First-principles data

- Ba4SiAs4 (P42/nmc): r2SCAN+rVV10 barycentre of the filled part of the As 4p band referenced to the valence band edge E_v -1.49 eV
- K2NaAlSb2 (Ibam): r2SCAN+rVV10 barycentre of the filled part of the Sb 5p band referenced to the valence band edge E_v -1.36 eV